ZrSi, (010) film, roughly 8 angstroms thick; rSCAN; work function: 3.62 eV
NiTe (R-3m), sheet, number of layers: 2; DFT-LDA; work function: 4.72 eV
C49-TiSi2 (001), 8.9 Å slab; GGA-PBE; work function: 4.57 eV [measured: TiSi2 (Fddd): work function = 4 eV]
GaAlN2 (R-3m), (11-20) surface, 4.4 Å film; GGA-PBEsol; work function: 4.52 eV
rock salt MnO (110) (Fm-3m), 4.7 Å slab; GGA-PBE (remark: not the ground state); work function: 3.37 eV
PtPdGe2 (100) (Pmn21), 3.6 Å slab; GGA-PBEsol; work function: 4.92 eV
CrTe, (10-10) film, roughly 10 angstroms thick; r²SCAN+rVV10; work function: 4.63 eV
Al3GaIn2As6 (100) (C2/m), 13.6 Å slab; vdW-DF; work function: 4.20 eV
AlSrGe (11-20) (P-6m2), 8.7 Å slab; r²SCAN; work function: 3.81 eV
ReMoS4 (Pm), sheet, number of layers: 4; PBE+D3(BJ); work function: 4.43 eV
MoHfSi (010) (Pnma), 6.9 Å slab; GGA-PBE; work function: 3.96 eV
AlGaAu (110) (P4mm), 12.9 Å slab; optB88-vdW; work function: 4.77 eV
ZrSnS2Se2 (Cm), sheet, 2 layers; rev-vdW-DF2 (remark: doubtful); work function: 6.22 eV
Mg (R-3m), (11-20) surface, 9.6 Å film; DFT-LDA; work function: 3.14 eV [measured: Mg (P63/mmc): work function = 3.7 eV (in vacuum)]
IrMo (10-10) (R-3m), 4.7 Å slab; GGA-PBEsol; work function: 4.89 eV
Cd2SnSe2Te (11-20) (P-3m1), 8.3 Å slab; DFT-LDA (remark: doubtful); work function: 4.72 eV